Computed values

amorphous SiO$_{2}$ with 4.1 OH/nm², reaction Ru(acac)2(CO)2 → Ru(acac)2(CO)* + CO (Ru(acac)2(CO)2 = bis(acetylacetonato)dicarbonylruthenium) at a full inhibitor layer of acetic acid (bound by AcOH + OH* → C2H3O2* + H2O; 3.4 per nm²), less one molecule per cell,, at a gas pressure of 10 Pa, in a 1.45 nm² simulation cell by transition-state theory on ωB97M-V//r2SCAN+rVV10 (remark: not checked against measurements; one patch of a glass that a learned potential made; the slab has a lower form; with estimated vibrations) => common logarithm of the net per-site reaction rate in s⁻¹ at 150 °C, competition from other reactions ignored -12.2, common logarithm of the net per-site reaction rate in s⁻¹ at 250 °C, competition from other reactions ignored -10.6, common logarithm of the net per-site reaction rate in s⁻¹ at 350 °C, competition from other reactions ignored -9.5
NH$_{2}$/NH-terminated amorphous Si$_{3}$N$_{4}$ (4.3 NH$_{2}$/nm², 4.3 NH/nm²), reaction [C6H4N3]* + MoCl5 → Cl* + [C6H4N3]MoCl4 at a full inhibitor layer of benzotriazole (bound by benzotriazole + NH2* → C6H4N3* + NH3; 3.4 per nm²), at a gas pressure of 10 Pa, in a 1.16 nm² simulation cell by transition-state theory on r2SCAN+rVV10 (remark: not checked against measurements; from a constrained structure, not a true saddle; its edge-sharing tetrahedra may be unusually reactive; one patch of a glass that a learned potential made; the slab has a lower form; with estimated vibrations) => common logarithm of the net per-site reaction rate in s⁻¹ at 250 °C, competition from other reactions ignored -7.7, common logarithm of the net per-site reaction rate in s⁻¹ at 400 °C, competition from other reactions ignored -6.5, common logarithm of the net per-site reaction rate in s⁻¹ at 550 °C, competition from other reactions ignored -5.6
bare Cu(111) slab, reaction Hf(NMe2)4 → C8H23HfN4* + H* (by C-H scission; Hf(NMe2)4 = tetrakis(dimethylamido)hafnium) at a full inhibitor layer of 2,2,6,6-tetramethyl-3,5-heptanedione (enol) (bound by Hthd → C11H19O2* + ½ H2; 1.3 per nm²), less one molecule per cell,, at a gas pressure of 10 Pa, in a 1.48 nm² simulation cell by transition-state theory on optB88-vdW//r2SCAN+rVV10 (remark: not checked against measurements; assumes that the H is carried off; with estimated vibrations) => common logarithm of the net per-site reaction rate in s⁻¹ at 150 °C, competition from other reactions ignored 1.6, common logarithm of the net per-site reaction rate in s⁻¹ at 250 °C, competition from other reactions ignored 1.6, common logarithm of the net per-site reaction rate in s⁻¹ at 350 °C, competition from other reactions ignored 0.5
H-terminated Si(100)-(2×1), one H per surface dimer atom, reaction MoO2Br2 → MoOBr2(H)* + O* (in which its Mo-O bond parts, with what it took from the surface in brackets), at a gas pressure of 10 Pa, in a 1.18 nm² simulation cell by transition-state theory on optB88-vdW//r2SCAN+rVV10 (remark: r2SCAN+rVV10 missed its lab check on sticking probabilities) => common logarithm of the net per-site reaction rate in s⁻¹ at 150 °C, competition from other reactions ignored -5.8, common logarithm of the net per-site reaction rate in s⁻¹ at 250 °C, competition from other reactions ignored -4.9, common logarithm of the net per-site reaction rate in s⁻¹ at 350 °C, competition from other reactions ignored -4.4, common logarithm of the net per-site reaction rate in s⁻¹ at 450 °C, competition from other reactions ignored -4.8
bare W(110) slab, reaction SiH3(NSi2H6) → SiH2(NSi2H6)* + H* at a full inhibitor layer of aniline (bound by aniline → C6H6N* + ½ H2; 2.0 per nm²), at a gas pressure of 10 Pa, in a 1.48 nm² simulation cell by transition-state theory on optB88-vdW//r2SCAN+rVV10 (remark: not checked against measurements; from a constrained structure, not a true saddle; other bonds change too; with estimated vibrations) => common logarithm of the net per-site reaction rate in s⁻¹ at 150 °C, competition from other reactions ignored 4.4, common logarithm of the net per-site reaction rate in s⁻¹ at 250 °C, competition from other reactions ignored 4.3, common logarithm of the net per-site reaction rate in s⁻¹ at 350 °C, competition from other reactions ignored 4.3
amorphous WO$_{3}$ with 4.1 × 10¹⁴ OH/cm² (model of W native oxide), reaction [C4H9O3P]H* + MoCl5 → [C4H9O3P]MoCl4* + HCl at a full inhibitor layer of butylphosphonic acid (bound by BuPO3H2 + OH* → PC4H10O3* + H2O; 1.4 per nm²), less one molecule per cell,, at a gas pressure of 10 Pa, in a 1.46 nm² simulation cell by transition-state theory on optB88-vdW//r2SCAN+rVV10 (remark: not checked against measurements; from a constrained structure, not a true saddle; one patch of a glass that a learned potential made; the true top may be higher; with estimated vibrations) => common logarithm of the net per-site reaction rate in s⁻¹ at 250 °C, competition from other reactions ignored 3.2, common logarithm of the net per-site reaction rate in s⁻¹ at 400 °C, competition from other reactions ignored 2.4, common logarithm of the net per-site reaction rate in s⁻¹ at 550 °C, competition from other reactions ignored 1.8
clean TiN(100) surface, reaction HfCpCl3 → C5H4Cl3Hf* + H* (by C-H scission, with the H going to the surface's N; HfCpCl3 = trichloro(cyclopentadienyl)hafnium), at a gas pressure of 10 Pa, in a 1.16 nm² simulation cell by transition-state theory on r2SCAN+rVV10 (remark: this method missed its lab check on sticking probabilities; the product can fall back, so it assumes a further step that takes 1 s; with estimated vibrations) => common logarithm of the net per-site reaction rate in s⁻¹ at 150 °C, competition from other reactions ignored -10.3, common logarithm of the net per-site reaction rate in s⁻¹ at 250 °C, competition from other reactions ignored -8.1, common logarithm of the net per-site reaction rate in s⁻¹ at 350 °C, competition from other reactions ignored -6.7, common logarithm of the net per-site reaction rate in s⁻¹ at 450 °C, competition from other reactions ignored -5.6
bare Ru(0001) slab, reaction HfCp2Cl2 → Hf(C5H5)2Cl* + Cl* (HfCp2Cl2 = dichlorobis(cyclopentadienyl)hafnium) at a full inhibitor layer of (dimethylamino)trimethylsilane (bound by SiMe3(NMe2) → SiC5H14N* + ½ H2; 1.9 per nm²), at a gas pressure of 10 Pa, in a 1.57 nm² simulation cell by transition-state theory on optB88-vdW//r2SCAN+rVV10 (remark: not checked against measurements; a product has no bond to the surface, and might desorb; an unconfirmed saddle; other bonds change too; the inhibitors move aside, over an unknown barrier; the product can fall back, so it assumes a further step that takes 1 s; with estimated vibrations) => common logarithm of the net per-site reaction rate in s⁻¹ at 150 °C, competition from other reactions ignored -12.0, common logarithm of the net per-site reaction rate in s⁻¹ at 250 °C, competition from other reactions ignored -12.5, common logarithm of the net per-site reaction rate in s⁻¹ at 350 °C, competition from other reactions ignored -12.7
bare Mo(110) slab, reaction [C2H5O]* + Hf(NMe2)4 → NMe2* + [C2H5O]Hf(NMe2)3 (Hf(NMe2)4 = tetrakis(dimethylamido)hafnium) at a full inhibitor layer of ethanol (bound by EtOH → C2H5O* + ½ H2; 5.9 per nm²), at a gas pressure of 10 Pa, in a 1.54 nm² simulation cell by transition-state theory on r2SCAN+rVV10 (remark: not checked against measurements; an unconfirmed saddle; the separated products may be too high; with estimated vibrations) => common logarithm of the net per-site reaction rate in s⁻¹ at 150 °C, competition from other reactions ignored -22.5, common logarithm of the net per-site reaction rate in s⁻¹ at 250 °C, competition from other reactions ignored -19.4, common logarithm of the net per-site reaction rate in s⁻¹ at 350 °C, competition from other reactions ignored -17.2
hydroxylated m-ZrO$_{2}$($\bar{1}$11) with 4.5 bridging OH/nm², reaction [C4H10O3P]H* + HfCl4 → [C4H10O3P]HfCl3* + HCl at a full inhibitor layer of butylphosphonic acid (bound by BuPO3H2 + OH* → PC4H10O3* + H2O; 4.5 per nm²), less one molecule per cell,, at a gas pressure of 10 Pa, in a 1.33 nm² simulation cell by transition-state theory on optB88-vdW//r2SCAN+rVV10 (remark: not checked against measurements; a chelated product may be lower; an unconfirmed saddle; the reference layer relaxed to a lower form; with estimated vibrations) => common logarithm of the net per-site reaction rate in s⁻¹ at 150 °C, competition from other reactions ignored 1.5, common logarithm of the net per-site reaction rate in s⁻¹ at 250 °C, competition from other reactions ignored 1.1, common logarithm of the net per-site reaction rate in s⁻¹ at 350 °C, competition from other reactions ignored 0.9
amorphous Al$_{2}$O$_{3}$ with 7.2 OH/nm², reaction O-[C3H9Si]* + MoCl5 → O-MoCl4* + [C3H9Si]Cl at a full inhibitor layer of (dimethylamino)trimethylsilane (bound by SiMe3(NMe2) + H* → SiC3H9* + C2H7N; 2.7 per nm²), at a gas pressure of 10 Pa, in a 1.11 nm² simulation cell by transition-state theory on r2SCAN+rVV10 (remark: not checked against measurements; one patch of a glass that a learned potential made; the slab has a lower form; with estimated vibrations) => common logarithm of the net per-site reaction rate in s⁻¹ at 250 °C, competition from other reactions ignored -9.9, common logarithm of the net per-site reaction rate in s⁻¹ at 400 °C, competition from other reactions ignored -8.1, common logarithm of the net per-site reaction rate in s⁻¹ at 550 °C, competition from other reactions ignored -6.9
amorphous HfO$_{2}$ with 6.7 OH/nm², reaction MoCl5 → MoCl4* + Cl* at a full inhibitor layer of ethanol (bound by EtOH + OH* → C2H5O* + H2O; 5.9 per nm²), at a gas pressure of 10 Pa, in a 1.19 nm² simulation cell by transition-state theory on rev-vdW-DF2//r2SCAN+rVV10 (remark: not checked against measurements; a product has no bond to the surface, and might desorb; a surface atom is drawn up, over an unknown barrier; from a constrained structure, not a true saddle; one patch of a glass that a learned potential made; the product can fall back, so it assumes a further step that takes 1 s; with estimated vibrations) => common logarithm of the net per-site reaction rate in s⁻¹ at 250 °C, competition from other reactions ignored -12.1, common logarithm of the net per-site reaction rate in s⁻¹ at 400 °C, competition from other reactions ignored -9.9, common logarithm of the net per-site reaction rate in s⁻¹ at 550 °C, competition from other reactions ignored -8.9
amorphous Ta$_{2}$O$_{5}$ with 4.7 OH/nm², reaction [C2H3O2]* + HfCl4 → Cl* + [C2H3O2]HfCl3* at a full inhibitor layer of acetic acid (bound by AcOH + OH* → C2H3O2* + H2O; 3.9 per nm²), less one molecule per cell,, at a gas pressure of 10 Pa, in a 1.27 nm² simulation cell by transition-state theory on r2SCAN+rVV10 (remark: not checked against measurements; from a constrained structure, not a true saddle; in the adsorbed product the ligand only bridges to the surface; one patch of a glass that a learned potential made; the product can fall back, so it assumes a further step that takes 1 s; the slab has a lower form; with estimated vibrations) => common logarithm of the net per-site reaction rate in s⁻¹ at 150 °C, competition from other reactions ignored 0.2, common logarithm of the net per-site reaction rate in s⁻¹ at 250 °C, competition from other reactions ignored 0.2, common logarithm of the net per-site reaction rate in s⁻¹ at 350 °C, competition from other reactions ignored 0.1
bare WC(0001), ending in W, reaction MoOCl4 → MoOCl3* + Cl*, 0.88 nm² cell, gas at 10 Pa by transition-state theory on rev-vdW-DF2//r2SCAN+rVV10 (remark: this method missed its lab check on sticking probabilities; an upper limit; no saddle was found) => common logarithm of the net per-site reaction rate in s⁻¹ at 150 °C, competition from other reactions ignored 4.2, common logarithm of the net per-site reaction rate in s⁻¹ at 250 °C, competition from other reactions ignored 4.2, common logarithm of the net per-site reaction rate in s⁻¹ at 350 °C, competition from other reactions ignored 4.1, common logarithm of the net per-site reaction rate in s⁻¹ at 450 °C, competition from other reactions ignored 4.1
amorphous InGaZnO$_{4}$ with 6.9 OH/nm², reaction C4H9S* + H* → BuSH at a full inhibitor layer of butanethiol (bound by BuSH + OH* → C4H9S* + H2O; 5.2 per nm²), 1.16 nm² periodic slab model by transition-state theory on r2SCAN+rVV10 (remark: this method missed its lab check on layers' densities and losses; one patch of a glass that a learned potential made; the loss may only thin the layer; the slab has a lower form) => common logarithm of the net per-site reaction rate in s⁻¹ at 150 °C, competition from other reactions ignored -4.4, common logarithm of the net per-site reaction rate in s⁻¹ at 250 °C, competition from other reactions ignored -0.1, common logarithm of the net per-site reaction rate in s⁻¹ at 350 °C, competition from other reactions ignored 2.7, common logarithm of the net per-site reaction rate in s⁻¹ at 450 °C, competition from other reactions ignored 4.6